First-principles data

According to r²SCAN, Cu3Au3Zn2 (space group Immm, no. 71) has a DOS at E_F with SOC of 0.23 per eV per atom.